DFT results

## ZrTi2WN2 [Amm2], (010) surface, 6.9 Å film
PET-OMAD-S (machine-learned potential) results
E_surf: 2.05 J/m²

## CaPtSi (calcium platinum silicide) [P2_1/c], (010) face, film 11.5 angstroms in thickness
MS1 results
remark: doubtful: it includes the strain energy of another functional's geometry
E_surf: 1.10 J/m²

## GdZnPO [R-3m], (11-20) surface, 7.8 Å film
DFT (r2SCAN) results
E_surf: 1.05 J/m²

## Hf-Zr compound HfZr2 [P6/mmm], (10-10) face, film 17.1 angstroms in thickness
r2SCAN+D3(BJ)-ATM results
E_surf: 2.32 J/m²

## Pu-Ni-In compound Pu2Ni2In [P4/mbm], (100) face, film 7.1 angstroms in thickness
DFT (PBEsol) results
remark: not the ground state
E_surf: 1.46 J/m²

## AgAsO3 [C2/m], (110) surface, 16.3 Å film
HISS results
remark: doubtful: it includes the strain energy of another functional's geometry
E_surf: 0.56 J/m²

## Ru-Rh-Al compound Ru3RhAl4 [I4/mmm], (100) face, film 6.3 angstroms in thickness
r2SCAN+D3(BJ) results
E_surf: 2.84 J/m²

## Pt2PdSi4 (platinum palladium silicide) [R-3m], (11-20) face, film 9.6 angstroms in thickness
hybrid DFT (HSE06) results
remark: doubtful: it includes the strain energy of another functional's geometry
E_surf: 1.27 J/m²

## Ta-Co compound Ta5Co [Cmmm], (100) face, film 9.1 angstroms in thickness
N12 results
remark: doubtful: it includes the strain energy of another functional's geometry
E_surf: 2.56 J/m²

## Sn2HgBi2 [P4/mbm], (100) surface, 8.6 Å film
DFT (r2SCAN) results
E_surf: 0.23 J/m²

## Hf4AuZnN2 (hafnium gold zinc nitride) [P-6m2], (11-20) face, film 8.0 angstroms in thickness
hybrid DFT (HSE06) results
remark: doubtful: it includes the strain energy of another functional's geometry
E_surf: 1.95 J/m²

## Ru2BiO6 (ruthenium bismuth oxide) [P-31m], (11-20) face, film 7.8 angstroms in thickness
DFT (r2SCAN) results
E_surf: 1.20 J/m²

## ZnPbF6 (zinc lead fluoride) [R-3], (10-10) face, film 7.6 angstroms in thickness
DFT-LDA results
remark: doubtful: it includes the strain energy of another functional's geometry
E_surf: 0.77 J/m²

## BaSnNb2O8 [C2/m], (100) surface, 4.5 Å film
hybrid DFT (HSE06) results
E_surf: 1.55 J/m²

## K2SCl4Br2(101) [I4/m], film 11.3 angstroms in thickness
MS1 results
remark: doubtful: it includes the strain energy of another functional's geometry
E_surf: 0.07 J/m²

## Li3Tl2Br5 [C2/m], (010) surface, 8.3 Å film
r2SCAN+SOC results
remark: doubtful: it includes the strain energy of another functional's geometry
E_surf: 0.19 J/m²

## CdZnSSe(100) [Pmn2_1], film 6.1 angstroms in thickness
r2SCAN+D4 results
E_surf: 0.52 J/m²

## Mg2IrSi2 (magnesium iridium silicide) [P4/mbm], (100) face, film 9.3 angstroms in thickness
MS1 results
remark: doubtful: it includes the strain energy of another functional's geometry
E_surf: 1.66 J/m²

## Ru-Rh-Co compound Ru3Rh3Co [R3m], (11-20) face, film 5.3 angstroms in thickness
MACE-MPA-0 (machine-learned potential) results
E_surf: 2.51 J/m²

## Y-Sc-Au compound Y2ScAu2 [P4/mbm], (100) face, film 11.9 angstroms in thickness
N12 results
remark: doubtful: it includes the strain energy of another functional's geometry
E_surf: 1.36 J/m²

## Ir2Cu3 [R-3m], (10-11) surface, 4.6 Å film
hybrid DFT (HSE06) results
remark: doubtful: it includes the strain energy of another functional's geometry
E_surf: 2.24 J/m²

## Ti-Co compound TiCo [Cmcm], (001) face, film 6.0 angstroms in thickness
DFT (PBEsol) results
E_surf: 2.50 J/m²

## TaWMo2 [Immm], (010) surface, 9.0 Å film
r2SCAN+SOC results
E_surf: 3.09 J/m²

## xenotime-type scandium orthoarsenate(110), film 7.1 angstroms in thickness
DFT (r2SCAN) results
E_surf: 0.98 J/m²

## Zr2TiCu [P4/mmm], (110) surface, 8.7 Å film
DFT (PBEsol) results
E_surf: 1.81 J/m²

## GaAlPAs(11-20) [P3m1], film 5.9 angstroms in thickness
DFT (r2SCAN) results
E_surf: 0.84 J/m²

## GaAl4N5 [Immm], (001) surface, 21.7 Å film
PET-OMAD-S (machine-learned potential) results
E_surf: 3.28 J/m²

## MgCd4S5 (magnesium cadmium sulfide) [R3m], (11-20) face, film 4.1 angstroms in thickness
hybrid DFT (HSE06) results
E_surf: 0.36 J/m²

## EuCd2Sb2 (europium cadmium antimonide) [P-3m1], (0001) face, film 14.9 angstroms in thickness
PET-OMat-S (machine-learned potential) results
E_surf: 0.31 J/m²

## Ti-Ir-Co-Al compound TiIrCoAl [P4mm], (110) face, film 6.4 angstroms in thickness
HSE03 results
remark: doubtful: it includes the strain energy of another functional's geometry
E_surf: 1.90 J/m²

## Nb3Au2 [I4/mmm], (110) surface, 4.8 Å film
DFT (r2SCAN) results
E_surf: 1.70 J/m²

## Ta-Mo compound Ta3Mo5 [I4mm], (100) face, film 4.5 angstroms in thickness
DFT (PBEsol) results
E_surf: 3.02 J/m²